First-principles data

r²SCAN+D3(BJ) gives monoclinic LiCdI₃ (No. 12) a hole mass (harmonic mean over directions) of 0.800 m_e.